aqueous [GeF(OH)3(H2O)], trigonal bipyramidal, singlet
functional: B3LYP-D4/C-PCM with 12 explicit outer waters
mean Ge–F bond distance: 1.849 angstrom
mean bond length ⟨Ge–OH⟩: 1.790 angstrom
average Ge–O_w bond distance: 2.015 angstrom
number of H-bonds donated by the solute to the outer waters: 5
number of hydrogen bonds donated to the solute by outer-shell water molecules: 5